Computed values

## θ-Al2O3 (C2/m, monoclinic), F_O–H_i pair, charge +1, spin 1/2, on the O site with 3 Al at a mean 1.83 Å, about C1 symmetry, nucleus: Al with 3 O at 1.73 to 1.77 Å, 1 F at 1.86 Å and 1 H at 1.98 Å, 1.98 Å from the atom with the most spin
r2SCAN on HSE06 geometries results
remark: this charge is never the stable one
²⁷Al quadrupolar coupling constant: 13.5 MHz
integrated spin magnetization in the atom's Voronoi volume: 0.043 electrons

## wurtzite AlN (P6_3mc, hexagonal), N_i–N_i pair, charge -1, spin 1/2, about C1 symmetry, nucleus: Al with 5 N at 1.90 to 2.00 Å, 1.91 Å from the atom with the most spin
HSE results
remark: the sign means little, as η is near 1
²⁷Al quadrupolar coupling constant: -9.73 MHz
EFG asymmetry parameter η: 0.94